Computed values

When a neutral hafnium vacancy (next to 5 Co, 7 Cr and 4 Hf) in CoCrHf [Amm2, orthorhombic] (36-atom host supercell) is calculated with r²SCAN, the average outward displacement of the defect's nearest neighbors is -0.027 Å and the greatest distance moved by any host atom is 0.408 Å.
When a neutral Ir vacancy (next to 4 Ir and 8 Rh) in Ir3Rh2 [I4/mmm] (25-atom cell) is calculated with r²SCAN, the average outward displacement of the defect's nearest neighbors is -0.017 Å and the greatest distance moved by any host atom is 0.029 Å.
We ran r²SCAN on neutral aluminum on the palladium site in ordered TiPdAuIn₀.₅Al₀.₅ [P4̄m2, tetragonal] (32-atom host supercell) and found that its average outward displacement of the defect's nearest neighbors is -0.001 Å and its greatest distance moved by any host atom is 0.142 Å.
When a neutral Ir vacancy (site 1 of 2) in Ti4MoIr3 [I4/mmm] (32-atom cell) is calculated with r²SCAN, the average outward displacement of the defect's nearest neighbors is -0.070 Å and the greatest distance moved by any host atom is 0.070 Å.
When neutral silver on the copper site (12-fold site) in CuAg₂ [P3̄m1, trigonal] (36-atom host supercell) is calculated with r²SCAN, the average outward displacement of the defect's nearest neighbors is 0.050 Å and the greatest distance moved by any host atom is 0.139 Å.
When a neutral Ir vacancy (site 1 of 2) in BaLa8Ir4 [P-1] (26-atom cell) is calculated with r²SCAN, the average outward displacement of the defect's nearest neighbors is 0.053 Å and the greatest distance moved by any host atom is 0.100 Å.
When a neutral Al vacancy (7-fold site) in Sr3Zn2Al7 [C2/m] (36-atom cell) is calculated with r²SCAN, the average outward displacement of the defect's nearest neighbors is 0.006 Å and the greatest distance moved by any host atom is 0.130 Å.
We ran r²SCAN on a neutral scandium vacancy in Ga₁₀NiCoSc₂ [P4/mmm, tetragonal] (28-atom host supercell) and found that its average outward displacement of the defect's nearest neighbors is -0.065 Å and its greatest distance moved by any host atom is 0.128 Å.
When neutral molybdenum on the hafnium site in MoTiHfSi₆ [P2, monoclinic] (36-atom host supercell) is calculated with r²SCAN, the average outward displacement of the defect's nearest neighbors is -0.045 Å and the greatest distance moved by any host atom is 0.069 Å.
When a neutral Au vacancy in PtPd9Au2 [P4/mmm] (24-atom cell) is calculated with r²SCAN, the average outward displacement of the defect's nearest neighbors is -0.046 Å and the greatest distance moved by any host atom is 0.075 Å.
We ran r²SCAN on a neutral niobium vacancy in SnNbK₂O₆ [Fm3̄m, cubic] (40-atom host supercell) and found that its average outward displacement of the defect's nearest neighbors is 0.078 Å and its greatest distance moved by any host atom is 0.129 Å.
We ran r²SCAN on neutral indium on the titanium site (next to 4 In and 4 Ti) in InTi₃ [Fm3̄m, cubic] (32-atom host supercell) and found that its average outward displacement of the defect's nearest neighbors is 0.073 Å and its greatest distance moved by any host atom is 0.082 Å.
When a neutral scandium vacancy (site 2 of 2) in BiSc₂LiO₆ [R3, rhombohedral] (40-atom host supercell) is calculated with HSE06, the average outward displacement of the defect's nearest neighbors is 0.202 Å and the greatest distance moved by any host atom is 0.940 Å.
When a neutral Bi vacancy (8-fold site) in Ba4Bi2O [P21/m] (28-atom cell) is calculated with r²SCAN, the average outward displacement of the defect's nearest neighbors is 0.069 Å and the greatest distance moved by any host atom is 0.113 Å.
When neutral copper on the palladium site (site 1 of 2) in GaCuPd₆ [P4/mmm, tetragonal] (32-atom host supercell) is calculated with r²SCAN, the average outward displacement of the defect's nearest neighbors is -0.032 Å and the greatest distance moved by any host atom is 0.058 Å.
We ran rVV10 on a neutral selenium vacancy (site 1 of 3) in VMo₃Se₃Te₅ [P3m1, trigonal] (36-atom host supercell) and found that its average outward displacement of the defect's nearest neighbors is 0.550 Å and its greatest distance moved by any host atom is 1.879 Å.
When a neutral arsenic vacancy (next to 3 Ni) in AuNiBa₂As₂ [P6̄m2, hexagonal] (24-atom host supercell) is calculated with r²SCAN, the average outward displacement of the defect's nearest neighbors is 0.637 Å and the greatest distance moved by any host atom is 0.637 Å.
We ran PBEsol on a neutral O vacancy (4-fold site) in LiO2 [P21/c] (24-atom cell) and found that its average outward displacement of the defect's nearest neighbors is -0.760 Å and its greatest distance moved by any host atom is 0.844 Å.
We ran r²SCAN on a neutral Sc-on-Ga antisite (next to 5 Fe, 5 Ga and 2 Sc) in ScFe5Ga7 [Cm] (26-atom cell) and found that its average outward displacement of the defect's nearest neighbors is 0.048 Å and its greatest distance moved by any host atom is 0.207 Å.
When neutral aluminum on the iron site (next to 6 Fe) in AlCoFe₇Nb₃ [P3m1, trigonal] (36-atom host supercell) is calculated with r²SCAN (remark: not the ground state), the average outward displacement of the defect's nearest neighbors is 0.035 Å and the greatest distance moved by any host atom is 0.038 Å.
We ran r²SCAN on a neutral copper vacancy in Al₂ZnCu₄Ti [P4/mmm, tetragonal] (32-atom host supercell) and found that its average outward displacement of the defect's nearest neighbors is -0.025 Å and its greatest distance moved by any host atom is 0.188 Å.
When a neutral silicon vacancy in HfGeSi₂O₈ [Immm, orthorhombic] (48-atom host supercell) is calculated with r²SCAN, the average outward displacement of the defect's nearest neighbors is 0.218 Å and the greatest distance moved by any host atom is 0.395 Å.
We ran r²SCAN on neutral lanthanum on the zirconium site in Zr₂La₂O₅Te₂ [I4/mmm, tetragonal] (33-atom host supercell) and found that its average outward displacement of the defect's nearest neighbors is 0.232 Å and its greatest distance moved by any host atom is 0.353 Å.
We ran r²SCAN on a neutral Pt-on-Bi antisite (site 1 of 2) in Sr8PtBi5 [I-4] (28-atom cell) and found that its average outward displacement of the defect's nearest neighbors is -0.072 Å and its greatest distance moved by any host atom is 0.225 Å.